First-principles data

r2SCAN+rVV10 predicts that CrUO6 [#12] has a density of 5.50 g/cm³ and a cohesive energy of 5.84 eV/atom. r²SCAN gives Ba12Lu23AuO48 [#1] a density of 8.75 g/cm³, an energy above competing phases of 63 meV/atom and a cohesive energy of 6.56 eV/atom.